monoclinic Mo6Ni3GaN2 (space group P2_1) | DFT-r2SCAN | ρ_calc 9.56 g/cm^3 | energy above the lowest-energy combination of other phases -18 meV atom⁻¹ | energy of cohesion 5.34 eV atom⁻¹ | DOS(E_F) 0.50 per eV per atom
monoclinic BaSnO2 (space group P2_1/c) | DFT-r2SCAN | atomic volume 19.8 Å3/atom
rhombohedral LaCu3S3 (space group R-3), (0001) face | r²SCAN+rVV10 | surface energy σ 0.64 J/m^2
tetragonal BaTaN2 (space group P4/nmm) | DFT-r2SCAN (remark: the magnetic order is undecided) | net spin moment 0.10 μB per atom
monoclinic Ba3Ru8O24 (space group P2/m) | DFT-HSE06 | calculated bandgap energy 1.33 eV
tetragonal BaAg2GeS4 (space group I-42m) | DFT-r2SCAN | formation energy -0.93 eV atom⁻¹
monoclinic LiZnAlS3 (space group P2_1), (101) face | DFT-r2SCAN | surface energy σ 0.39 J/m^2
triclinic Hg2(S3)(SO4) (space group P-1), (100) face | r²SCAN+rVV10 (remark: the crystal distorts in a learned potential) | E_vac − E_VBM (semilocal DFT) 5.47 eV | EA (semi-local DFT) 4.09 eV